Computed values

Task: estimate the DD-PBE0 on HSE06 geometries result for a Zn-for-B substitution in c-BN (charge +1, spin 1, about C3v symmetry).
Answer: total boron spin population -0.01 electrons, total nitrogen spin population 1.87 electrons and total zinc spin population 0.14 electrons